DFT results

Calculations on the (10-17) surface of lanthanum yttrium nitride (LaYN2) in R-3m with r2SCAN meta-GGA yield a surface energy σ of 1.1 J m-2.

With r2SCAN meta-GGA, we obtain for sodium lithium beryllium fluoride (Na3LiBe2F8) in P2_1/c a net magnetization of 0.0 μB/atom.